Simulation summary

1. non-crystalline In–Ga–Zn oxide with [In]:[Ga]:[Zn] = 3:2:1, O atom (bonded to 1 In and 2 Ga; 2.62 Å from the defect) at an O vacancy (charge +2; the missing O was bonded to 3 In and 1 Ga; nearest metals Ga at 2.1 Å, In at 2.3 Å, In at 2.4 Å, In at 2.8 Å and Zn at 2.9 Å): LAK on r2SCAN geometries (remark: such values missed their lab check; a learned potential made the glass; includes a lasting rearrangement of the glass) quadrupole coupling C_Q of ¹⁷O 4.33 MHz
2. amorphous HfO₂ with 6.7×10¹⁴ OH/cm², reaction O-H* + Hf(NMe2)4 → O-Hf(NMe2)3* + HNMe2 (Hf(NMe2)4 = tetrakis(dimethylamido)hafnium) at a full inhibitor layer of 3-hexyne (bound by hexyne + H* → C6H11*; 2.5 per nm²), supercell area of 1.19 nm²: r2SCAN+rVV10 (remark: a surface atom is drawn up, over an unknown barrier; an unconfirmed saddle; one patch of a glass that a learned potential made) Bader charge of the reacting O atom at the transition state -1.32 e, Bader charge of the reacting H atom at the transition state 0.58 e, Bader charge of the reacting Hf atom at the transition state 2.47 e, Bader charge of the reacting N atom at the transition state -1.25 e
3. diamond cubic Si (Fd-3m), Zn on Si's site next to interstitial F, charge 0, spin 1/2, about Cs symmetry, nucleus: Zn with 1 F at 2.07 Å and 3 Si at 2.32 to 2.51 Å, part of the defect, 2.51 Å from the atom with the most spin: r2SCAN on HSE06 geometries quadrupole coupling eQVzz/h of ⁶⁷Zn -46.4 MHz, net spin on the atom (in its Voronoi cell) 0.115 electrons
4. silicon adatom on a (101̄0)-oriented, Si/Ti-terminated surface of Mn₅Si₃-structure Ti₅Si₃, ideal bulk truncation, energetically most favorable termination: PBEsol (remark: the same calculation in r2SCAN missed its lab check on pure metals' adatoms; a lower form of the defect may exist) migration barrier (along [001]) 0.22 eV, activation energy of diffusion, formation plus migration (along [001], stoichiometric crystal at 300 °C) 2.24 eV
5. ZrSiO4 (I41/amd), Gd on Si's site: HSE06 (remark: the carriers may be the host's own; a charge may not be stable; the host's gap may be too narrow; not checked against measurements; 4f levels left out) transition level above valence band (+3/+2) 0.33 eV, transition level below conduction band (+3/+2) 6.11 eV
6. otherwise H-covered 4H-SiC(0001) with bilayer steps, reaction B(CH3)3(g) → B(CH3)2* + CH3* (dissociative adsorption; B(CH3)2 goes to the C atom and CH3 to the Si atom) at an atom of a step's edge and a top atom bonded to it (bare C and bare Si), 2.62 nm² cell: r2SCAN+rVV10 length of the new B-C bond in the product 1.62 Å, length of the new C-Si bond in the product 1.88 Å
7. the Σ53 (6-41)[11-2] symmetric tilt grain boundary in bcc W: r²SCAN radius of the largest interstitial hole, to the nearest nucleus 2.23 Å
8. beta-Ga₂O₃, point defect Cu_Ga, at the Ga site with 6 O neighbors (average distance 2.00 Å), spin moment 3 μB in the +1 charge state and 2 μB in the 0 charge state: DD-r2SCAN transition level above valence band (+1/0) 0.99 eV, transition level below conduction band (+1/0) 4.55 eV
9. one Cs atom on free-standing monolayer 1T-PtS2 with one S vacancy in the upper face, where it lands from above, in a periodic sheet of 47 atoms: HSE06+rVV10 on r2SCAN+rVV10 geometries highest filled level relative to the vacuum (on the atom's side) -4.82 eV, lowest empty level relative to the vacuum (on the atom's side) -3.79 eV
10. tetragonal (P42/nmc) ZrO₂ supercell with 6.25 Sr atoms per 100 cation sites and 3.12 compensating vacancies per 100 O sites, with the dopants filling consecutive cation planes stacked along [001] of the polar phase, fully relaxed Zr₃₀Sr₂O₆₂ supercell: r2SCAN+rVV10 (remark: this method missed its lab check; the tetragonal cell is distorted, and is tetragonal only on average) mean static permittivity (at fixed strain) 31.5, lowest principal static permittivity (at fixed strain) 27.5, middle principal static permittivity (at fixed strain) 31.9, highest principal static permittivity (at fixed strain) 35.0
11. the reactant complex of the gas-phase reaction Hf(CH3O)3Cp + SiH3OH → Hf(OSiH3)(CH3O)3 + CpH, singlet; second reactant: a molecular model of a lone silanol, in its smallest model; surface modeled: silica: r2SCAN-D4//ωB97X-D3(BJ) (remark: not checked against measurements) enthalpy at 298 K relative to the separated reactants -49.6 kJ/mol
12. Yb in place of Li at the 180° domain wall on (11-20) in R3c LiNbO3, the Y wall, charge +2, defect at (0.25, 0.25, 0.25) of the non-polar parent's rhombohedral cell, one defect per 82 Å² of wall: r2SCAN+rVV10 (remark: not checked against measurements; uncorrected for its images' field, which can attract the wall) barrier for the wall to step through the defect (easier direction) 0.188 eV, barrier for the wall to step through the defect (harder direction) 0.195 eV, highest overall climb for the wall to pass the defect (easier direction) 0.272 eV, highest overall climb for the wall to pass the defect (harder direction) 0.289 eV
13. aqueous reaction H3PO4 + In(OH)2(OIn(OH)2(H2O))(H2O) → P(O)(OH)2(OIn(OH)2(H2O)) + In(OH)3(H2O), solutes in molecular (undissociated) form, 1 M in pure water, implicit solvation only: DLPNO-CCSD(T)/CBS//B3LYP-D4 plus ωB97M-V/SMD solvation (remark: checked against only a few measurements) Gibbs energy of reaction at 25 °C -13.7 kJ/mol
14. intermetallic NiAl (Pm3̄m), crystal surface cut parallel to the (5 4 1̄) plane, off-cut from (110), not reconstructed: LDA on rescaled PBEsol geometries (remark: not checked against measurements) work function 4.86 eV
15. SiH₃N(C(CH₃)(NCH(CH₃)₂))(CH(CH₃)₂)* on Co/Si-terminated CoSi₂(110): detailed balance with unit sticking on rev-vdW-DF2 (remark: this method missed its lab check on binding energies; some starts fell apart, so it may be short-lived) log10 of the desorption rate constant in s⁻¹ (200 °C) 11.1, log10 of the desorption rate constant in s⁻¹ (300 °C) 12.3, log10 of the desorption rate constant in s⁻¹ (400 °C) 13.1
16. single Mo atom adsorbed on monolayer WS₂, unreacted adsorbed state: PBEsol (remark: the same calculation in r2SCAN+rVV10 missed its lab check) binding energy against the free atom (positive if bound) 1.51 eV